First-principles data

Crystal	Symmetry	Theory	Result
chalcopyrite ZnSiSb2	-	r2SCAN+rVV10	net magnetic moment 0.00 μB/atom
CuTa3O8	Pmma	r2SCANh	electronic permittivity 5.17; lowest optical vibration at Γ -41 cm⁻¹; highest vibration at Γ, with the longitudinal shift 952 cm⁻¹